DFT (LDA) predicts that trigonal VSn2Se4Te2 (space group P3m1) has a density of states within about 0.2 eV of the Fermi level of 0.689 states/eV per atom.

SCAN predicts that monoclinic barium metatantalate (space group C2/m) has a calculated smallest direct gap of 4.581 eV. As measured, BaTa2O6 (tetragonal, P4/mbm) has a band gap of 3.8 eV.

DFT (PBEsol) gives orthorhombic AgPtLa2Mg4 (space group Amm2) a volume of 23.6 Å³/atom.

DFT (PBEsol) predicts that orthorhombic calcium orthostannate (space group Pbam) (biaxial ε_∥ = +1.5%, (010) plane) has an electron effective mass of 0.36 m_e.

DFT (r2SCAN) predicts that tetragonal GaZn2AgO4 (space group I-42m) has a formation energy of -1.47 eV/atom.

hybrid DFT (HSE06) gives double perovskite La2MgGeO6 (biaxial ε_∥ = -3%, (0001) plane) (remark: doubtful: two programs disagree under PBEsol) an energy relative to the unstrained cell of 25.60 meV/atom.

rev-vdW-DF2 predicts that SnAu2H8 (space group P-1) (-0.8% uniaxial strain along [100]) has a calculated band gap of 0.00 eV.

LAK predicts that rhombohedral CuCo3W2 (space group R-3m) has a magnetic moment of 1.19 μB/atom.